Relaxed structures from a DFT study of cleavage through a sheet of Ga on Ru sites in the (0001) plane of Ru (P63/mmc); 3.95 Ga per nm² or 1 per 4 primitive cells of the plane, neutral cell, cut between atomic planes 2.13 Å apart

They can include metastable forms, forms that only their symmetry keeps from distorting, and reference structures, such as a clean host or a free molecule. Many lattices were held, and may come from another functional. Learned potentials proposed many of the starting structures, and made any amorphous part.

A slab (1 Ga and 31 Ru atoms), relaxed in r2SCAN with the first 8 atoms held:
32
Lattice="5.4084 0 0 2.7042 4.6838 0 0 0 27.4" pbc="T T F"
Ru 1.352 0.781 12.641
Ru 4.057 0.781 12.641
Ru 2.705 3.122 12.641
Ru 5.409 3.122 12.641
Ru 2.705 1.561 14.771
Ru 5.409 1.561 14.771
Ru 4.057 3.903 14.771
Ru 6.761 3.903 14.771
Ru 2.701 1.563 6.33
Ru 5.412 1.563 6.33
Ru 4.057 3.903 6.336
Ru 6.761 3.899 6.33
Ru 1.352 0.779 8.371
Ru 4.057 0.781 8.383
Ru 2.706 3.123 8.371
Ru 5.407 3.123 8.371
Ru 2.703 1.562 10.512
Ru 5.41 1.562 10.512
Ru 4.057 3.903 10.518
Ru 6.761 3.901 10.512
Ru 1.352 0.775 16.89
Ru 4.057 0.781 16.899
Ru 2.71 3.125 16.89
Ru 5.404 3.125 16.89
Ru 2.72 1.552 19.003
Ru 5.393 1.552 19.003
Ru 4.057 3.903 19.041
Ru 6.761 3.921 19.003
Ru 1.352 0.785 21.08
Ru 2.7 3.12 21.08
Ru 5.413 3.12 21.08
Ga 4.057 0.781 21.329

A periodic cell of the crystal with a sheet of the guest (GaRu31), relaxed in r2SCAN:
{"group": "P-6m2", "cell": {"a": 5.408, "c": 17.026}, "sites": [["Ga", "1c", "1/3", "2/3", 0], ["Ru", "1d", "1/3", "2/3", 0.5], ["Ru", "2g", 0, 0, 0.1242], ["Ru", "2g", 0, 0, 0.3747], ["Ru", "2h", "1/3", "2/3", 0.2499], ["Ru", "3j", 0.3288, 0.1644, 0], ["Ru", "3k", 0.3329, 0.1664, 0.5], ["Ru", "6n", 0.0005, 0.5003, 0.3754], ["Ru", "6n", 0.3312, 0.1656, 0.2509], ["Ru", "6n", 0.5006, 0.0011, 0.1274]]}
